First-principles data

formula & space group & case & theory & remark & result \\
\hline
the reaction Ti(NH2)F2* → TiF2* + NH2* on N/Ti-terminated TiN(100) & - & - & harmonic transition-state theory on r2SCAN+rVV10//rev-vdW-DF2 & the same calculation in rev-vdW-DF2 missed its lab check on barriers & log10 of the forward rate constant in s⁻¹ at 200 °C -1.9; log10 of the forward rate constant in s⁻¹ at 300 °C 0.7; log10 of the forward rate constant in s⁻¹ at 400 °C 2.5; log10(k$_{rev}$/s⁻¹) at 300 °C, per site at unit coverages 9.4 \\
amorphous In-Ga-Zn oxide (In:Ga:Zn = 4:2:3) & - & O atom (bonded to 3 In and 1 Zn; 3.47 Å from the defect) at interstitial H (charge -1; as a hydroxyl; nearest metals In at 2.6 Å, In at 2.8 Å, Zn at 2.8 Å, In at 2.9 Å and Zn at 3.0 Å) & HSE06 on r2SCAN geometries & such values missed their lab check; a learned potential made the glass; it may ionize in a larger cell; metals trap two of the electrons, and in HSE06 such forms are almost never as stable as charge +1 & ¹⁷O quadrupolar coupling constant C_Q 2.80 MHz \\
the gas-phase dissociation TeHBr → TeBr + H & - & - & ωB97M-V//ωB97X-D3(BJ) & not checked against measurements & energy required to break the bond at T = 0 K 2.52 eV \\
the gas-phase dissociative ionization e⁻ + CHF2CF2 → CHF2CF + F⁺ + 2 e⁻ & - & parent molecule: 1,1,2,2-tetrafluoroethyl radical & r2SCAN-D4//ωB97X-D3(BJ) & not checked against measurements & thermochemical threshold E$_{th}$(0 K) 22.67 eV \\
CH$_{3}$C(O)NC(ads) → CH$_{3}$CO(ads) + CN(ads) on Ir(111) & - & - & harmonic transition-state theory on RPBE//rev-vdW-DF2 & - & log10 of the forward rate constant in s⁻¹ at 200 °C -1.7; log10 of the forward rate constant in s⁻¹ at 300 °C 0.7; log10 of the forward rate constant in s⁻¹ at 400 °C 2.4; log10(k$_{rev}$/s⁻¹) at 300 °C, per site at unit coverages 2.9 \\
amorphous Ta$_{2}$O$_{5}$ surface with an OH density of 4.7 nm⁻² & - & reaction [C6H5N]H* + MoO2Cl2 → [C6H5N]MoOCl2(OH)* at a full inhibitor layer of aniline (bound by aniline + OH* → C6H6N* + H2O; 3.9 per nm²), 1.27 nm² of surface per supercell & rev-vdW-DF2//r2SCAN+rVV10 & not checked against measurements; one patch of a glass that a learned potential made; the slab has a lower form & transition-state level, with the zero of energy at the separated reactants 1.18 eV; activation barrier relative to the adsorbed state 1.62 eV; ΔE$_{rxn}$ (separated reactants → adsorbed products) 0.54 eV \\
rutile SnO$_{2}$ & - & nitrogen replacing oxygen (N$_{\mathrm{O}}$), charge +3, spin 1, about C1 symmetry, nucleus: Sn with 6 O at 1.98 to 2.31 Å, 2.99 Å from the atom with the most spin & DD-PBE0 on HSE06 geometries & this charge is never the stable one & site spin magnetisation (Voronoi-cell integration) 0.012 electrons \\
antipolar orthorhombic (Pbca) ZrO2 with La on 12.5% of the cation sites and compensating vacancies on 3.12% of the O sites & - & stress-free, one quasi-random Zr28La4O62 cell & r2SCAN+rVV10 & not checked against measurements & smallest of the three pseudocubic lattice parameters 5.135 angstrom; length of the middle pseudocubic axis 5.190 angstrom; longest pseudocubic lattice constant 5.257 angstrom \\
β-Si$_{3}$N$_{4}$ & P6$_{3}$/m & zirconium replacing silicon (Zr$_{\mathrm{Si}}$), total magnetic moment 1 μB for q = -1 and 0 μB for q = -2 & HSE06 & such values missed their lab check & PL FWHM (0 K, hole capture, initial charge -2) 0.73 eV \\
bare Ru(0001) slab & - & reaction Ru(dmbd)(CO)3 → Ru(dmbd)(CO)2* + CO* (Ru(dmbd)(CO)3 = tricarbonyl(2,3-dimethylbutadiene)ruthenium) at a full inhibitor layer of (dimethylamino)trimethylsilane (bound by SiMe3(NMe2) → SiC5H14N* + ½ H2; 1.9 per nm²), less one molecule per cell,, 1.57 nm² periodic slab, gas held at 10 Pa & transition-state theory on rev-vdW-DF2//r2SCAN+rVV10 & not checked against measurements; from a constrained structure, not a true saddle; the product can fall back, so it assumes a further step that takes 1 s; with estimated vibrations & log10(net TOF / s⁻¹) at 150 °C, without competing reactions 3.6; log10(net TOF / s⁻¹) at 250 °C, without competing reactions 3.0; log10(net TOF / s⁻¹) at 350 °C, without competing reactions 2.5 \\
slab model of the monoclinic HfO$_{2}$ ($\bar{1}$01) surface (P21/c, free-standing, 8 cation layers) & - & 1 × (O → NH) per face per cell, cell area 35 Å² & HSE06 on r2SCAN+rVV10 geometries & not checked against measurements; sensitive to the arrangement of H & abs. face-to-face vacuum-level offset 0.01 eV; change in ionization potential relative to the bare film (from the bulk VBM, averaged over both surfaces) -0.65 eV \\
Ruddlesden-Popper Ca3Zr2O7 & - & stress-free, space group Cmc21, the ideal Ruddlesden-Popper cell's axes a ≤ b & LDA & this method missed its lab check & cell length a 3.987 angstrom; lattice parameter b 3.987 angstrom; length of lattice vector c 19.472 angstrom; formula-unit volume 154.68 Å³ \\